Computed values

| compound | system | method | remark | gallium-69 contact hyperfine constant [MHz] | anisotropic part (A∥ − a_iso)/2 of the ⁶⁹Ga hyperfine interaction [MHz] |
|---|---|---|---|---|---|
| wurtzite GaN | Hg-on-Ga substitution, charge 0, spin 1/2, about Cs symmetry, nucleus: Ga with 4 N at 1.92 to 1.96 Å, 5.18 Å from the atom with the most spin, mean of 2 alike | PBEsol on HSE06 geometries | the isotropic part lacks core polarization | -9.18 | 2.49 |